r²SCAN+U predicts that CoCuO4Pd (space group #74) (remark: One compound that might be among its lowest competing phases, Cu5Co19O32 (structure by analogy, space group R3m, with 56 atoms in its primitive cell), went uncalculated, so the energy above the hull may be too low) has an energy above hull of 36 meV/atom. r²SCAN+rVV10 shifted to the HSE06 gap predicts that Cl2F6Ga2Pb (space group #164) has an onset of direct absorption at 1 per μm of 6.23 eV, a calculated onset above band gap of 0.02 eV, an onset of direct absorption at 10 per μm of 6.56 eV, a direct absorption at 589 nm of 0.00 per μm and an efficiency of an ideal solar cell 0.5 μm thick by direct absorption of 0.0 %.